First-principles data

At the HSE06 on r²SCAN geometries level, an In atom (bonded to 6 O at 2.07 to 2.24 Å) in InGaZnO₄ in a low-density amorphous state at 5.24 g/cm³ (quenched sample no. 1, free of defects) (remark: such values missed their lab check, which had only other elements; a learned potential made the glass) shows a ¹¹⁵In C_Q of 195 MHz.